| crystal | symmetry | method | real relative permittivity (n² − k²) at 633 nm | ε″(633 nm) |
|---|---|---|---|---|
| Au5MgSr | I-4m2, tetragonal | r²SCAN | -12 | 19 |
| BiY | P63/mmc, hexagonal | r2SCAN+rVV10 | 11 | 11 |
| AuRhTaTi | P4mm, tetragonal | r²SCAN | 6.1 | 21 |
| Al2GaLa6 | Immm, orthorhombic | r²SCAN | -7.3 | 23 |
| Ga2InSe4 | P-42m, tetragonal | r2SCAN+rVV10 | 3.3 | 0.82 |
| PtS4Y5 | I4/mmm, tetragonal | r²SCAN | -4.3 | 4.5 |
| As2CoMn | P-3m1, trigonal | r²SCAN | -0.99 | 21 |
| C2Nb4SnTe | P-6m2, hexagonal | r²SCAN | -5.2 | 21 |
| BaGa2Sb2 | R-3m, rhombohedral | r2SCAN+rVV10 | 16 | 15 |
| Ti8Zn | I4/mmm | r²SCAN | -2.4 | 22 |
| Ca2CoNZn | P4/mmm, tetragonal | r²SCAN | -3.0 | 9.3 |
| ZrAg2Zn | P4mm | r²SCAN | -9.1 | 16 |
| Fe4GaTi5 | P4/mmm, tetragonal | r²SCAN | 3.2 | 22 |
| tetragonal Si3V5 | - | r²SCAN | 1.0 | 24 |
| S4V5 | I4/m, tetragonal | r²SCAN | 2.8 | 19 |
| Ba4Ge5Zn3 | P-6m2, hexagonal | r²SCAN | 3.9 | 14 |
| MgPd3 | Fm-3m | r²SCAN | -8.2 | 26 |
| PdTe | Imm2 | r²SCAN | -14 | 14 |
| S8Sc5Zn | F-43m, cubic | r²SCAN | 5.8 | 0.87 |
| InZn11 | I41/amd, tetragonal | r²SCAN | -42 | 38 |
| Au3GaSn | C2/m, monoclinic | r²SCAN | -20 | 21 |
| CaIr2P | I41/amd, tetragonal | r²SCAN | 5.2 | 25 |
| AsMgRh | P-62m, hexagonal | r²SCAN | 2.3 | 14 |
| Ta4CoAs | P4/mcc | r²SCAN | 7.8 | 29 |